Computed values

[r2SCAN+U] TiV₂O₄ in Fd3̄m, (100) slab, on: cation (remark: with the H2O split): adsorption energy of H2O on a metal or metalloid ion = -1.60 eV, adsorption energy of CO on a metal or metalloid ion less that of H2O = 0.29 eV
[r2SCAN+rVV10] Cu₂ZnSiTe₃S in Cm: density = 5.54 g/cm³, energy above competing phases = 45 meV/atom, cohesive energy = 3.46 eV/atom
[r2SCAN meta-GGA] Bi₁₅Sc₁₆NbO₄₈ in P1: formation energy = -2.56 eV per atom
[r2SCAN+rVV10] K₂SrNb₂O₇ in I4/mmm: elongation of the equilibrium shape = 1, flatness of the equilibrium shape = 2.64, share of the equilibrium shape on its main form of face = 59 %, mean surface energy of the equilibrium shape = 0.62 J/m², formation energy of a 5 nm particle = -2.861 eV per atom, sphericity of the equilibrium shape = 0.77